Crystal	Symmetry	System	Method	Remark	Result
KHg2AlS4	I222, orthorhombic	neutral potassium-site vacancy, vs. pure elements, 32 atoms/cell	MACE-MPA-0 (machine-learned potential)	-	E_form 3.12 eV
Ge3ZnO4	Pm, monoclinic	-	rVV10	-	theoretical density 4.478 g/cc; ⟨dNN⟩ 1.929 Å; cell parameter along the b axis 3.171 Å; c-axis lattice parameter 9.274 Å; angle between the a and c axes of the conventional cell 100.1 °; mean separation ⟨d⟩ between germanium and its 3 closest neighbors 1.989 Å
Mo6CoPt	P4/mmm, tetragonal	neutral molybdenum-site vacancy (next to 8 Mo and 4 Pt), vs. pure elements, 32 atoms/cell	GGA-PBEsol	-	E_form 2.19 eV
PtSnMoS6	P312	sheet, 1 layer	HSE12s	doubtful: the cells may differ in a second way, such as a distortion that only some of them made, so their differences needn't come from the stated change	ionisation energy 6.14 eV